Calculated properties

amorphous gallium-zinc oxide (1:1 Ga:Zn), O atom (bonded to 1 Ga and 2 Zn; 3.48 Å from the defect) at an O vacancy with one H 4.0 Å away (charge -1; as H on metal; the missing O was bonded to 2 Ga and 2 Zn; the metals nearest to the vacant site are Ga at 1.3 Å, Zn at 1.8 Å, Zn at 2.1 Å, Zn at 3.2 Å and Zn at 3.4 Å); LAK on r²SCAN geometries (remark: such values missed their lab check; a learned potential made the glass; metals trap two of the electrons); nuclear quadrupole coupling constant C_Q of ¹⁷O: 4.12 MHz
amorphous In-Ga-Zn oxide (In:Ga:Zn = 1:2:1), O atom (bonded to 1 In and 2 Ga; 3.97 Å from the defect) at an O vacancy with one H 3.9 Å away (charge -1; as H on metal; the missing O was bonded to 1 In and 2 Ga; the metals nearest to the vacant site are In at 1.4 Å, Ga at 1.7 Å, Zn at 2.2 Å, Ga at 2.8 Å and Zn at 3.6 Å); HSE06 on r²SCAN geometries (remark: such values missed their lab check; a learned potential made the glass; metals trap two of the electrons, and in HSE06 such forms are almost never as stable as charge +1); nuclear quadrupole coupling constant C_Q of ¹⁷O: 4.89 MHz
amorphous In-Ga-Zn oxide (In:Ga:Zn = 10:1:1), O atom (bonded to 1 In, 1 Ga and 1 Zn; to 2 In, 1 Ga and 1 Zn without the defect; 2.86 Å from the defect) at interstitial H (charge -1; as a hydroxyl; nearest metals Ga at 2.7 Å, Zn at 2.7 Å, In at 2.8 Å, In at 3.0 Å and In at 3.2 Å); HSE06 on r²SCAN geometries (remark: such values missed their lab check; a learned potential made the glass; it may ionize in a larger cell; metals trap two of the electrons, and in HSE06 such forms are almost never as stable as charge +1; includes a lasting rearrangement of the glass); nuclear quadrupole coupling constant C_Q of ¹⁷O: 4.90 MHz
amorphous Ga-Zn oxide (Ga:Zn = 2:1), O atom (bonded to 2 Ga and 1 Zn; 2.98 Å from the defect) at an O vacancy (charge +2; the missing O was bonded to 2 Ga and 1 Zn; nearest metals Zn at 2.4 Å, Ga at 2.5 Å, Ga at 2.8 Å, Ga at 2.9 Å and Zn at 3.3 Å); LAK on r²SCAN geometries (remark: such values missed their lab check; a learned potential made the glass); nuclear quadrupole coupling constant C_Q of ¹⁷O: 4.06 MHz
amorphous In-Ga-Zn oxide (In:Ga:Zn = 5:1:6), O atom (bonded to 2 In and 2 Zn; to 2 In and 3 Zn without the defect; 2.90 Å from the defect) at an O vacancy (charge 0; the missing O was bonded to 1 In and 2 Zn; nearest metals In at 1.3 Å, Zn at 1.7 Å, Zn at 2.7 Å, Zn at 2.8 Å and Zn at 3.2 Å); HSE06 on r²SCAN geometries (remark: such values missed their lab check; a learned potential made the glass; includes a lasting rearrangement of the glass); nuclear quadrupole coupling constant C_Q of ¹⁷O: 2.83 MHz
In-Ga-Zn oxide (amorphous, 1:1:2 metal atomic ratio), O atom (neighbours Zn at 1.87 Å (which has 3 O), Zn at 1.94 Å (4 O), Zn at 1.94 Å (5 O); 3.26 Å from the defect) at an O vacancy holding one H (charge -1; as H on metal; the missing O was bonded to 2 In and 2 Zn; nearest metals Zn at 1.7 Å, Zn at 2.0 Å, In at 2.1 Å, In at 2.1 Å and In at 3.1 Å); DFT-r2SCAN (remark: such values missed their lab check; a learned potential made the glass; it may ionize in a larger cell; metals trap two of the electrons, and in HSE06 such forms are almost never as stable as charge +1); nuclear quadrupole coupling constant C_Q of ¹⁷O: 4.07 MHz; electric field gradient asymmetry parameter: 0.28
amorphous gallium-zinc oxide (1:2 Ga:Zn), O atom (bonded to 1 Ga and 2 Zn; 3.13 Å from the defect) at an O vacancy (charge 0; the missing O was bonded to 1 Ga and 2 Zn; nearest metals Zn at 1.3 Å, Ga at 1.6 Å, Zn at 2.2 Å, Zn at 3.4 Å and Ga at 3.4 Å); LAK on r²SCAN geometries (remark: such values missed their lab check; a learned potential made the glass); nuclear quadrupole coupling constant C_Q of ¹⁷O: 4.10 MHz
amorphous indium-gallium oxide (1:2 In:Ga), O atom (bonded to 1 In and 2 Ga at 1.88 to 2.11 Å), defect-free, melt-quenched sample 5; DFT-r2SCAN (remark: such values missed their lab check; a learned potential made the glass); nuclear quadrupole coupling constant C_Q of ¹⁷O: 4.43 MHz; electric field gradient asymmetry parameter: 0.27
amorphous indium-zinc oxide (5:1 In:Zn), O atom (bonded to 2 In and 2 Zn; 3.25 Å from the defect) at an O vacancy (charge +2; the missing O was bonded to 2 In and 2 Zn; nearest metals Zn at 2.3 Å, In at 2.4 Å, In at 2.4 Å, Zn at 2.7 Å and In at 3.8 Å); HSE06 on r²SCAN geometries (remark: such values missed their lab check; a learned potential made the glass); nuclear quadrupole coupling constant C_Q of ¹⁷O: 1.48 MHz
In-Ga-Zn oxide (amorphous, 3:1:1 metal atomic ratio), O atom (bonded to 2 In and 1 Ga; 3.58 Å from the defect) at an O vacancy (charge +2; the missing O was bonded to 3 In and 1 Zn; nearest metals Zn at 2.1 Å, In at 2.3 Å, In at 2.4 Å, In at 2.6 Å and Ga at 3.8 Å); LAK on r²SCAN geometries (remark: such values missed their lab check; a learned potential made the glass); nuclear quadrupole coupling constant C_Q of ¹⁷O: 4.70 MHz
amorphous indium-zinc oxide (1:3 In:Zn), O atom (bonded to 4 Zn; 3.70 Å from the defect) at an O vacancy holding one H (charge -1; as H on metal; the missing O was bonded to 2 In and 2 Zn; nearest metals Zn at 2.1 Å, In at 2.2 Å, In at 2.3 Å, Zn at 2.8 Å and Zn at 3.0 Å); LAK on r²SCAN geometries (remark: such values missed their lab check; a learned potential made the glass; it may ionize in a larger cell; metals trap two of the electrons, and in HSE06 such forms are almost never as stable as charge +1); nuclear quadrupole coupling constant C_Q of ¹⁷O: -1.26 MHz
amorphous indium-zinc oxide (1:5 In:Zn), O atom (of a hydroxyl; neighbours Zn at 2.01 Å (which has 4 O), Zn at 2.06 Å (4 O), In at 2.17 Å (5 O); H at 0.999 Å; 1.0 Å from the defect) at an O vacancy holding two H (charge +2; as one H on metal and a hydroxyl; the missing O was bonded to 4 Zn; nearest metals Zn at 1.9 Å, Zn at 2.0 Å, Zn at 2.2 Å, Zn at 2.4 Å and Zn at 2.7 Å); HSE06 on r²SCAN geometries (remark: such values missed their lab check; a learned potential made the glass); nuclear quadrupole coupling constant C_Q of ¹⁷O: -4.89 MHz; electric field gradient asymmetry parameter: 0.46